Simulation summary

## Cu3Be2B2S7 [C2]
PBE results
heat of formation: -0.53 eV/atom

## potassium trichloronickelate(II) (KNiCl3) [Pnma]
r2SCAN+U results
heat of formation: -1.49 eV/atom

## Fe2O(PO4) [C2/c], share: 12
HSE06 with 12% exact exchange results
HSE06 band gap with 12% exact exchange: 0.08 eV

## AcVO3 [Pm-3m]
r2SCAN+U results
remark: the magnetic order is undecided
maximum on-site magnetic moment: 1.46 μ_B
μ0M: 0.00 T

## LiRuZnSn [F-43m]
r2SCAN results
heat of formation: -0.20 eV/atom

## Th3SnN [Pm-3m]
r2SCAN results
heat of formation: -0.90 eV/atom

## CaMn2Ga2 [Immm]
r2SCAN results
magnetic moment: 0.00 Bohr magnetons per atom

## V6O13 [C2/m]
r2SCAN results
volumetric mass density: 3.49 g/cc
decomposition energy ΔEd (compound minus competing phases): 78 meV/atom
cohesive energy: 5.93 eV/atom
density of states at the Fermi energy: 0.35 per eV per atom
expt.: density = 3.92 g/cm³

## YScH4Cl2 [Pm]
r2SCAN+rVV10 results
volumetric mass density: 3.30 g/cc
decomposition energy ΔEd (compound minus competing phases): 79 meV/atom
cohesive energy: 3.86 eV/atom

## KCrF6 [R-3]
r2SCAN+U results
volumetric mass density: 3.10 g/cc
decomposition energy ΔEd (compound minus competing phases): -51 meV/atom

## MnPuF6 [Fm-3m]
r2SCAN+U results
mean atomic volume: 19.0 Å³ per atom

## CsKTe3 [Cmc2_1]
r2SCAN+rVV10 results
volumetric mass density: 4.46 g/cc
decomposition energy ΔEd (compound minus competing phases): 29 meV/atom
cohesive energy: 2.70 eV/atom

## CuVO3 [Pnma]
r2SCAN+rVV10 results
mean atomic volume: 10.3 Å³ per atom

## CaLu2O4 [Fd-3m]
r2SCAN results
heat of formation: -3.64 eV/atom

## NaFeNbO4 [Cm]
r2SCAN+U results
mean atomic volume: 13.8 Å³ per atom

## SmBiPo [P4/nmm]
PBEsol results
Hubbard-I f-to-conduction-band excitation energy: 6.1 eV

## FeIn3O6 [P-6m2]
r2SCAN+U results
heat of formation: -1.81 eV/atom

## CsFeOSe [P4_1]
r2SCAN results
volumetric mass density: 4.51 g/cc
decomposition energy ΔEd (compound minus competing phases): 40 meV/atom
cohesive energy: 4.03 eV/atom

## ScMgCuHg [P4/nmm], without spin polarization
r2SCAN results
mean atomic volume: 18.2 Å³ per atom

## CsVF3 [P6_3/mmc]
HSE06 results
maximum on-site magnetic moment: 2.22 μ_B
μ0M: 0.00 T
energy by which FM order is favored over the best competing order: -116 meV per magnetic atom

## NaCuV2O6 [I222]
PBEsol results
mean atomic volume: 9.8 Å³ per atom

## Gd5P3Se3 [Pmmm]
PBE results
volumetric mass density: 6.39 g/cc
cohesive energy: 5.07 eV/atom

## LaRhTe [Pnma]
PBE results
volumetric mass density: 8.24 g/cc
cohesive energy: 5.25 eV/atom
density of states at the Fermi energy: 0.08 per eV per atom

## CrB2O4 [I-4], double counting: following, kelvin: 600
PBEsol+DMFT at 600 K, paramagnetic results
paramagnetic DFT+DMFT gap: 3.1 eV
largest long-lived local moment along one axis in paramagnetic DMFT: 3.9 μ_B
maximum DMFT instantaneous local moment √⟨m_z²⟩: 3.96 μ_B

## barium dichloride (BaCl2) [P-62m]
r2SCAN results
volumetric mass density: 3.92 g/cc
decomposition energy ΔEd (compound minus competing phases): 7 meV/atom
cohesive energy: 4.49 eV/atom
expt.: BaCl2 (Pnma): density = 3.87 g/cm³, cohesive energy = 1282 kJ/mol (298.15 K, enthalpy of atomisation at 298 K)

## Sc2VIr5B2 [P4/mbm]
r2SCAN results
heat of formation: -0.86 eV/atom

## CoMnF6 [R-3]
r2SCAN+U results
mean atomic volume: 11.9 Å³ per atom

## CaNi(CN)2 [P3m1]
r2SCAN+rVV10 results
heat of formation: -0.24 eV/atom

## Cs2SnGeBr6 [Fm-3m]
r2SCAN+rVV10 results
magnetic moment: 0.00 Bohr magnetons per atom

## EuZnH4 [P21/m]
r2SCAN results
heat of formation: -0.37 eV/atom

## CsNiMnF6 [Imma]
r2SCAN+U results
mean atomic volume: 15.4 Å³ per atom

## Ca3Rh4Ge4 [I-43m]
r2SCAN results
heat of formation: -0.83 eV/atom